compound  symmetry  functional  remark  highest phonon wavenumber at q = 0 (without LO–TO splitting) [1/cm]
GaPd2Sc  Cmcm  PBEsol  without LO-TO splitting  261
Sn2In3Pd4  C2/m  PET-OMat-S (machine-learned potential)  without LO-TO splitting  193
CoCr2Ge  P4/mmm  optPBE-vdW  without LO-TO splitting  289
Ag2BaP2  I4/mmm  PET-OMat-S (machine-learned potential)  without LO-TO splitting  327
Ru5Pt4  I4/mmm  PET-OMat-S (machine-learned potential)  without LO-TO splitting  219
SnIn2Pd4Ca  R-3m  PET-OMat-S (machine-learned potential)  without LO-TO splitting  210
AlZnNiSc  F-43m  PBEsol  without LO-TO splitting  288
Ga3Zn3Au2  R32  r2SCAN  without LO-TO splitting  259